Simulation summary

r2SCAN-D4//ωB97X-D3(BJ) run on O-atom loss on electron ionization of gaseous CF3O (products: CF3⁺ + O + 2 e⁻), parent molecule: trifluoromethoxy radical (remark: not checked against measurements) finished: 0 K thermochemical limit for the reaction = 13.36 eV